formula	system	method	remark	result
bare Cu(111)	reaction MoCl5 → MoCl4* + Cl* at a full inhibitor layer of 3-hexyne (bound by hexyne → C6H9* + ½ H2; 2.7 per nm²), less one molecule per cell,, 1.48 nm² cell	optB88-vdW//r²SCAN+rVV10	not checked against measurements; the inhibitors move aside, over an unknown barrier	reaction energy (from the separated reactants to the adsorbed products) -2.61 eV
Mo(NMe2)4 adsorbed on bare β-Mo2N(001)	coverage 0.69 per nm², intact	rev-vdW-DF2	the same calculation in r2SCAN+rVV10 missed its lab check; the surface is metastable, as it has a lower form	adsorption energy (negative if bound) -3.84 eV